amorphous Ga-Zn-O with Ga:Zn = 2:1, defect-free quenched configuration #1 by HSE06 ΔSCF on r2SCAN geometries (remark: such values missed their lab check; a learned potential made the glass) → shift of the average ΔBE (O 1s − Ga 2p) from its value in crystalline β-Ga2O3 -0.12 eV, shift in mean XPS binding energy difference (O 1s − Zn 2p), referenced to crystalline ZnO -0.06 eV
amorphous Ga-Zn-O with Ga:Zn = 1:1, defect-free quenched configuration #1 by LAK ΔSCF on r2SCAN geometries (remark: such values missed their lab check; a learned potential made the glass) → shift of the average ΔBE (O 1s − Ga 2p) from its value in crystalline β-Ga2O3 -0.10 eV, shift in mean XPS binding energy difference (O 1s − Zn 2p), referenced to crystalline ZnO -0.18 eV